{"compound": "NbTi5C6", "space_group": "#164", "method": "SG4", "DOS within ~0.4 eV of EF [states/eV per atom]": 0.223}
{"compound": "Sr4Au2N", "space_group": "#139", "system": "neutral Sr-site vacancy (V_Sr) (10-fold site), 35-atom supercell", "method": "HSE12s", "DOS within ~0.4 eV of EF [states/eV per atom]": 0.428}
{"compound": "V4AgGaC2", "space_group": "#187", "system": "P at the C position (P_C), 1 of 8 replaced", "method": "GGA-PBEsol", "DOS within ~0.4 eV of EF [states/eV per atom]": 0.646}
{"compound": "Mg6CrNiO8", "space_group": "P4/mmm", "system": "neutral Ni-on-Mg antisite (site 2 of 3), 32-atom cell", "method": "GGA-PBEsol", "DOS within ~0.4 eV of EF [states/eV per atom]": 0.234, "spin polarization near EF [%]": -51.76, "net magnetic moment of the simulation cell (spin only) [μB]": 10.95, "maximum site-projected spin moment [μB]": 2.798}